When cubic Ir₃Pb (Pm3̄m, #221) is calculated with r2SCAN meta-GGA, the mass density is 19.98 g/cm^3, the average nearest-neighbor distance is 2.845 Å, the a is 4.023 Å and the average of the 12 shortest interatomic distances from the Pb site is 2.845 Å.